Calculated properties

r²SCAN run on rhombohedral InGa3O6 [R3] finished: volume = 10.3 A^3/atom
r²SCAN+D3(BJ) run on trigonal Pt5SSe6Te3 [P3m1], +0.5% equibiaxial strain in (0001) finished: volume = 21.7 A^3/atom